DFT results

SrCa$_{7}$N$_{4}$H$_{4}$ in No. 160 by GGA-PBEsol (remark: doubtful) => m$_{e}$* 0.73 m₀